formula & space group & system & method & remark & result \\
\hline
GaN(10$\bar{1}$0) with NH$_2$ and H coadsorbed one per site on all first-layer Ga and N atoms respectively & - & band of the Ga-N stretch of NH2 bonded to Ga and Hf (mixed with the Ga-N stretch of NH bonded to Ga and Hf; Hf-N stretch of NH bonded to Ga and Hf; one mode per cell) at the reacting site after the step N-H* + HfCl4 → N-HfCl3* + HCl, computational cell 1.0 nm² in area & r2SCAN+rVV10 & the product may have lower forms & mean length of the stretching bonds 1.971 Å; Cartesian force constant between the bond's two atoms (along the bond) 7.7 eV/Å²; share of the named motion in the band 37 % \\
β-Ga$_2$O$_3$ & - & point defect Te$_\text{O}$, charge +1, spin 1/2, on the O site with 3 Ga at a mean 1.91 Å, about Cs symmetry, nucleus: Ga with 5 O at 1.90 to 2.14 Å and 1 Te at 2.53 Å, 2.53 Å from the atom with the most spin, mean of 2 alike & DD-PBE0 on HSE06 geometries & this charge is never the stable one; the isotropic part lacks core polarization & isotropic ⁶⁹Ga hyperfine coupling a 23.5 MHz; axial ⁶⁹Ga hyperfine coupling b (A∥ = a + 2b) 4.49 MHz \\
GaN with SiO$_2$ films on its polar faces & - & O atom (bonded to 2 Si at 1.56 to 1.66 Å with an angle of 168°; 2.4 Å from the defect's centre; 3.2 Å into the amorphous SiO2 from the interface at the Ga face (0001) of GaN) at an O vacancy (charge +2; 2.5 Å into the amorphous SiO2 from the interface at the Ga face (0001) of GaN) in a stack & HSE06 ΔSCF & atoms' shifts narrowly missed their lab check; one small model of the interface; a bond of the stack has broken; this charge may be bound only by the small cell & core-level O 1s binding-energy shift (relative to the same atom without the defect) 2.35 eV \\
cubic Y$_2$O$_3$ & - & v$_\text{O}$-H$_\text{i}$, charge +1, atom: O with 4 Y at 2.18 to 2.35 Å, 4.6 Å from the defect & PBEsol ΔSCF on r2SCAN geometries & such values missed their lab check; the H fills the vacancy & core-level O 1s binding-energy shift (relative to the perfect crystal) 0.42 eV \\
bare (110)-oriented RuO$_2$ surface & - & ordered monolayer of the carboxylic acid C9H18O2 (R-COOH → RCOO* + H*, R = octyl, H* on a surface anion), 5.1 molecules per square nanometre, with 2 in the computational cell & BEEF-vdW on rev-vdW-DF2 geometries & not checked against measurements; r2SCAN+rVV10's magnetism here may be an artefact & work function of the uncoated surface 5.78 eV \\
freestanding (001)-oriented antipolar Pbca Hf$_{0.5}$Zr$_{0.5}$O$_2$ thin film with a thickness of 6 cation layers & - & indexed on a 10.0 × 5.2 × 5.1 Å cell, Hf and Zr in alternate planes, bare, doped with 1 Si for Hf per 53 Å² cell, dopants in the second cation layer & one-shot HSE06 on r2SCAN+rVV10 orbitals and geometries & the same calculation in r2SCAN+rVV10 missed its lab check & segregation energy from the film's middle (negative if favorable) -1.495 eV per Si \\
pseudomorphic Si0.5Ge0.5 on Si(001) & - & Si atom (bonded to 3 Si at 2.34 to 2.35 Å and 1 Ge at 2.38 Å; 4.6 Å from the defect's centre; 7.7 Å into the Si0.5Ge0.5 from the other interface) at interstitial H (charge -1; 7.9 Å into the Si0.5Ge0.5 from the interface) in a stack & r2SCAN ΔSCF on HSE06 geometries & atoms' shifts narrowly missed their lab check; one small model of the interface; the frozen core made Si's shifts 12% too large in test molecules & core-level Si 2p binding-energy shift (relative to the same atom without the defect) -0.20 eV \\
In-Ga-Zn oxide (amorphous, 1:1:2 metal atomic ratio) & - & In atom (bonded to 5 O at 2.07 to 2.28 Å), pristine, quenched model 7 & HSE06 on r2SCAN geometries & such values missed their lab check, which had only other elements; a learned potential made the glass & quadrupole coupling C_Q of ¹¹⁵In 297 MHz \\
O at an interstitial site in amorphous In-Ga-Zn oxide (In:Ga:Zn = 2:1:3 at. ratio) & - & mean of the values at the individual sites & HISS + transition-state theory with r2SCAN prefactors & a learned potential made the glass; not checked against measurements; it may sooner change its charge at most sites; a lower hop is often missed & log10 of the lowest-barrier hop's rate per second (charge 0, the O-O bond passes to another pair of O, at 100 °C) -11.7; log10 of the lowest-barrier hop's rate per second (charge 0, the O-O bond passes to another pair of O, at 250 °C) -4.5; log10 of the lowest-barrier hop's rate per second (charge 0, the O-O bond passes to another pair of O, at 400 °C) -0.5 \\
diamond cubic Si & Fd$\bar{3}$m, #227 & In$_\text{Si}$-Sn$_\text{Si}$, total magnetization (μB): 1 for q = 0, 0 for q = -1 & DD-r2SCAN + one-dimensional multiphonon theory with HSE06 coupling & the pair isn't bound at some charges; from an extrapolated curve; other routes probably dominate; such values missed their lab check badly, and real capture can be far faster & direct multiphonon capture cross-section at 300 K (electron capture at charge 0) 1.8e-23 cm²; direct multiphonon capture cross-section at 300 K (hole capture at charge -1) 4.5e-15 cm² \\
Mo2N & I41/amd & V on Mo's site & r²SCAN & - & Bader charge of V 1.15 e; magnetic moment of V 0 μB; relaxation volume -2.2 Å³; shortest V-N distance 1.99 Å \\
adsorbed indium cluster of 6 atoms on clean GaAs(110) & - & energetically preferred 3D or upright adsorption geometry & r2SCAN+rVV10 & - & shortest In-In distance within the cluster 2.89 Å; shortest distance to a surface Ga atom 2.76 Å; net Bader charge on the cluster 1.69 e; net Hirshfeld spin moment on the cluster 0.0 μB; adhesion energy against the free cluster frozen in this shape (positive if bound) 6.80 eV \\